DFT results

Ru(0001) surface with a 1/4 ML p(2×2) oxygen adlayer in hcp hollow sites, surface Ru atom (bonded to O and 9 Ru, and to Br of the adsorbate; 1.1 Å below the adsorbate-free surface's top heavy atom; one of 3 alike) beside reacted SiBr4 (split into Br2Si (on O and Ru) and 2 × Br (on Ru)), surface coverage 0.99 nm⁻² by r2SCAN ΔSCF on r2SCAN+rVV10 geometries (remark: its lab check passed, but had no case like this; other products may be lower) => BE(Ru 3d5/2) relative to the Fermi edge with single-line experimental calibration 280.09 eV, Ru 3d5/2 binding energy shift relative to the substrate peak 0.10 eV, initial-state contribution to the Ru 3d5/2 core-level shift relative to the substrate peak 0.18 eV, ΔBE_final(Ru 3d5/2) vs. substrate peak -0.08 eV